a calculation of the electrons' pair interaction (RPA screening on LDA's bands, with Morel-Anderson retardation) run on MgZrNi4 (F-43m) finished: renormalised Coulomb pseudopotential (phonon energy 25 meV) = 0.07